Crystal  Symmetry  Method  Theoretical E_g (with SOC) [eV]  experiment
SrPt2Sn4  Pnma, #62  r2SCAN meta-GGA  0.00  -
Au4Sn3Bi  Cmmm, #65  r2SCAN meta-GGA  0.00  -
Pb5SnBr12  C2/m, #12  HSE06 hybrid DFT  2.41  -
FeB-type hafnium monoboride  -  r2SCAN meta-GGA  0.00  HfB (phase not stated): band gap 0 eV (a metal, no gap)
Ag2TeSe4  Pbam, #55  r2SCAN+rVV10  0.00  -
Sr2Au3Ga  Fmmm, #69  r2SCAN meta-GGA  0.00  -
La4As2TeSe  P2/m  r2SCAN+rVV10  0.00  -
Tl2PbSn  P4mm, #99  r2SCAN+rVV10  0.00  -
Cs4RbAu2H  C2/m  r2SCAN meta-GGA  0.00  -
Ag2GeTe3  Imm2, #44  HSE06 hybrid DFT  0.00  Ag2GeTe3 (phase not stated): band gap 0.25 eV (existence of the compound disputed)
AmMo2Si2C  P4/mmm, #123  r2SCAN meta-GGA  0.00  -
Bi2SeI  R-3m, #166  r2SCAN+rVV10  0.00  -
SrPd4Au2  I4/mmm  r2SCAN meta-GGA  0.00  -
AcSbS  P4/nmm, #129  HSE06 hybrid DFT  0.00  -
Fr2RbZnF6  Fm-3m, #225  r2SCAN meta-GGA  0.00  -
RuIrCuSi  F-43m, #216  r2SCAN meta-GGA  0.00  -